formula & case & functional & remark & piezoelectric constant e31 [C/m²] & piezoelectric constant e32 [C/m²] & piezoelectric constant e15 [C/m²] & piezoelectric constant e24 [C/m²] \\
\hline
polar o-Hf$_{0.5}$Zr$_{0.5}$O$_2$ co-doped on the cation sublattice with Ga (6.25%) and P (6.25%) & stress-free, one quasi-random Hf14Zr14Ga2P2O64 cell, single domain, axis 1 the long one and 3 along the polarization as counted from fluorite & PBEsol & not checked against measurements & -1.35 & -1.36 & -0.12 & 0.71 \\
polar orthorhombic (Pca21) ZrO$_2$ with Ca on 6.25% of the cation sites and compensating vacancies on 3.12% of the O sites & (001) film at +2% biaxial strain, one quasi-random Zr30Ca2O62 cell, single domain, axis 1 the long one and 3 along the polarization as counted from fluorite & r²SCAN+rVV10 & not checked against measurements; the polar phase is strongly distorted & 1.94 & -3.92 & -0.07 & 1.95 \\
Y,Ge-codoped polar orthorhombic (Pca2_1) HfO$_2$ with Y on 12.5% and Ge on 6.25% of the cation sites and compensating vacancies on 3.12% of the O sites & stress-free, one quasi-random Hf26Y4Ge2O62 cell, single domain, axis 1 the long one and 3 along the polarization as counted from fluorite & r2SCAN & not checked against measurements & -1.14 & -0.97 & 0.04 & 0.69 \\